Crystal	System	Method	Remark	Result
bare Mo(110)	inhibitor layer of ethanethiol (bound by EtSH → C2H5S* + ½ H2), 1.54 nm² cell	r2SCAN+rVV10	this method missed its lab check on layers' densities and losses	maximum coverage before sites run out or added molecules gain over 2.0 eV less than the first 5.9 molecules per nm²
amorphous Al₂O₃ surface bearing 7.2 OH groups per nm²	inhibitor layer of FC6H4NH2 (bound by FC6H4NH2 + OH* → C6H5NF* + H2O), 1.11 nm² cell	ωB97M-V//r2SCAN+rVV10	r2SCAN+rVV10 missed its lab check on layers' densities and losses; one patch of a glass that a learned potential made; the full layer is unfavourable at 200 °C and 100 Pa; the slab has a lower form	maximum coverage before sites run out or added molecules gain over 0.5 eV less than the first 4.5 molecules per nm²